{"formula": "LiZrRhSn", "sg": "F-43m", "case": "-2.25% (001) biaxial strain", "xc": "MVS", "theoretical smallest direct gap [eV]": 1.814}
{"formula": "Ag3Cd2BiO6", "sg": "C2/m", "case": "-3% (010) biaxial strain", "xc": "LAK", "remark": "doubtful: the gap is so narrow that the bands may be crossed or inverted", "theoretical smallest direct gap [eV]": 0.231}